Crystal & Case & Theory & Remark & Thermochemical threshold at 0 K [eV] \\
\hline
gas-phase dissociative ionization e⁻ + SnMeF2 → SnF2⁺ + CH3 + 2 e⁻ & - & B2GP-PLYP-D3(BJ)//ωB97X-D3(BJ) & not checked against measurements & 11.80 \\
gas-phase dissociative ionization e⁻ + Ti(NEt2) → Ti⁺ + NEt2 + 2 e⁻ & - & B2GP-PLYP-D3(BJ)//ωB97X-D3(BJ) & not checked against measurements; a ground state's spin is unsure; an electronic state is unsure & 9.55 \\
gas-phase dissociative ionization e⁻ + 1-C4F8 → CF3CF2CFCF⁺ (rearranged) + F + 2 e⁻ & parent molecule: octafluoro-1-butene & r2SCAN-D4//ωB97X-D3(BJ) & - & 12.67 \\
gas-phase electron-impact dissociative ionization TaFCl4 + e⁻ → Cl⁺ + TaFCl3 + 2e⁻ & - & B2GP-PLYP-D3(BJ)//ωB97X-D3(BJ) & not checked against measurements & 16.81 \\
electron-impact ion-pair formation from gas-phase HSCH2CH2SH giving rearranged HSCH2CH2S⁺ and H⁻ & parent molecule: 1,2-ethanedithiol & ωB97M-V//ωB97X-D3(BJ) & not checked against measurements & 9.57 \\
gas-phase dissociative ionization e⁻ + Ru(allyl)I(CO) → Ru(allyl)(CO)⁺ + I + 2 e⁻ & - & PBE0-D3(BJ)//ωB97X-D3(BJ) & not checked against measurements & 9.93 \\
the gas-phase dissociative electron attachment e⁻ + GeCl2(OtBu) → GeCl(OtBu)⁻ + Cl & - & ωB97M-V//ωB97X-D3(BJ) & not checked against measurements & 1.05 \\
gas-phase dissociative electron attachment e⁻ + 4-MeOC6H4NH2 → C7H7O (SMILES COc1cc[c]cc1) + NH2⁻ & parent molecule: 4-methoxyaniline & ωB97M-V//ωB97X-D3(BJ) & not checked against measurements & 3.81 \\
gas-phase ion-pair formation e⁻ + LaCl3(NHMe2) → LaCl3⁻ + HNMe2⁺ + e⁻ & - & r2SCAN-D4//ωB97X-D3(BJ) & not checked against measurements & 7.84 \\
the gas-phase dissociative ionization e⁻ + Si(nPr)Cl → Si(nPr)⁺ + Cl + 2 e⁻ & - & PBE0-D3(BJ)//ωB97X-D3(BJ) & not checked against measurements & 11.13 \\
the gas-phase dissociative ionization e⁻ + InMe2(StBu) → InMe2⁺ + StBu + 2 e⁻ & - & r2SCAN-D4//ωB97X-D3(BJ) & not checked against measurements & 8.96 \\
gas-phase dissociative ionization e⁻ + iPrOH → iPr⁺ + OH + 2 e⁻ & parent molecule: isopropanol & PBE0-D3(BJ)//ωB97X-D3(BJ) & - & 11.22 \\
gas-phase dissociative ionization e⁻ + GaMe(OSiH3) → GaMe + SiH3O⁺ (rearranged) + 2 e⁻ & - & r2SCAN-D4//ωB97X-D3(BJ) & not checked against measurements & 9.60 \\
Br-loss channel forming SnO⁻ in DEA to gaseous SnOBr & - & ωB97M-V//ωB97X-D3(BJ) & not checked against measurements & 0.75 \\
the gas-phase dissociative ionization e⁻ + ZnH(SiH3) → ZnH + SiH3⁺ + 2 e⁻ & - & PBE0-D3(BJ)//ωB97X-D3(BJ) & not checked against measurements & 11.06 \\
gas-phase DI channel e⁻ + SF2Cl → 2e⁻ + SFCl⁺ + F & - & ωB97M-V//ωB97X-D3(BJ) & not checked against measurements & 11.74 \\